First-principles data

We ran PET-OMat-S (machine-learned potential) on Al4PBiSb2 (space group P-4m2) and found that its Hill-averaged shear modulus G_H is 28.29 GPa, its Young's modulus (Voigt–Reuss–Hill average) is 71.73 GPa, its elastic stiffness constant C11 is 95.10 GPa, its elastic stiffness constant C12 is 22.39 GPa, its elastic stiffness constant C13 is 39.14 GPa and its elastic stiffness constant C33 is 72.22 GPa.
When BaAlAgGe2 (space group I-4m2, #119) is calculated with BEEF-vdW, the average volume per atom is 23.6 A^3/atom.
We ran SCAN on MoRu2Zn (space group Fm-3m) (at 10 GPa) and found that its calculated band gap is 0.00 eV.
When BaNiGe (space group P4/nmm, #129) is calculated with r²SCAN, the formation energy is -0.50 eV atom⁻¹.